r²SCAN predicts that AgGeP (space group R3m, No. 160) has a volume of 22 Å³ per atom.
PBEsol0 gives SrCu2S2 (space group I4/mmm) a computed smallest direct gap of 2.796 eV.
HSE gives BaCa2Si6 (space group R-3, No. 148) a density of states within about 0.4 eV of the Fermi level of 0.127 states/eV per atom.
HSE06+D3 predicts that LaFClI (space group R3m) (+1.5% biaxial strain in the (0001) plane, other dimensions held) has a computed smallest direct gap of 4.360 eV, an energy relative to the unstrained cell of 4.504 meV/atom and a mean in-plane stress, positive in tension of 1.737 GPa.
HSE predicts that SrCaHgGe (space group I-4m2, No. 119) has an energy of mixing from Sr2HgGe and Ca2HgGe in the Fm-3m structure of 8.986 meV/atom.
GGA-PBEsol gives Ba2CuAuO4 (space group P4/mmm, No. 123) an elastic Debye temperature of 268.1 K.
r²SCAN predicts that stannite-type Cu2HgSiTe4 (remark: without LO-TO splitting) has a highest zone-center phonon of 350 cm⁻¹.
PBEsol+SOC predicts that Ti2Pd3 (space group C2/m) has a computed band gap of 0.0 eV.
PET-MAD-S 1.6 (machine-learned potential) predicts that Pt4Si3Ge (space group Pm, No. 6) (-1% axial strain in the [001] direction) (remark: without LO-TO splitting) has a highest zone-center phonon of 379 cm⁻¹.
r²SCAN gives AlBNP (space group P3m1, No. 156) (-3% axial strain in the [1-100] direction) (remark: without LO-TO splitting) a highest zone-center phonon of 846 cm⁻¹.
GGA-PBEsol gives Pd7Li (space group Fm-3m, No. 225) a density of states within about 0.2 eV of the Fermi level of 1.374 states/eV per atom.
r²SCAN predicts that Sn3Ge2 (space group Imm2, No. 44) (at a pressure of 1 GPa) has a longest distance from Sn to its first shell of neighbours of 2.782 Å and a change in volume of -1.856 %.
PET-OMAD-S (machine-learned potential) predicts that Hf4PtZn (space group Cmmm, No. 65) has a volume of 19 Å³ per atom.
PET-OMat-S (machine-learned potential) predicts that CuInSn (space group Ima2) has a formation energy of 0.0 eV per atom.
PET-OMAD-S (machine-learned potential) gives RbNaPdC2 (space group P3m1) a lowest optical phonon at the zone centre (negative if imaginary) of 35.65 cm⁻¹.
rVV10 predicts that TaReS3Te (space group P3m1, No. 156) (remark: without LO-TO splitting) has a highest zone-center phonon of 371 cm⁻¹.
WC predicts that NbPdGe (space group P-6m2) (remark: doubtful) has a mean Fermi velocity of 3.223 10⁵ m/s.
WC predicts that Sc2C (space group P-3m1, No. 164) has a volume of 18 Å³ per atom.
DD-RSH-CAM gives ScAlN2 (space group P-4m2, No. 115) (+1% equibiaxial strain in (110)) a computed smallest direct gap of 4.843 eV.
GGA-PBEsol gives HfSeH2 (space group I4mm, No. 107) a shear modulus (Hill average) of 67.47 GPa, a Young's modulus (Hill average) of 164.3 GPa, an elastic constant C11 of 255.9 GPa, an elastic constant C12 of 20.76 GPa and an elastic constant C13 of 45.50 GPa.
SevenNet-0 (machine-learned potential) gives MnVCo6Ga4 (space group C2/m, No. 12) (remark: without LO-TO splitting) a highest zone-center phonon of 270 cm⁻¹.
PET-OMat-S (machine-learned potential) predicts that Pt2CuZn (space group Cmmm, No. 65) has a volume of 14 Å³ per atom.
GGA-PBEsol predicts that NiIn2 (space group Fm-3m) (on the lattice of PdIn2) (remark: without LO-TO splitting) has a highest zone-center phonon of 135 cm⁻¹.
r²SCAN predicts that In3GaNSb3 (space group R3m, No. 160) has a formation energy of 0.1 eV per atom.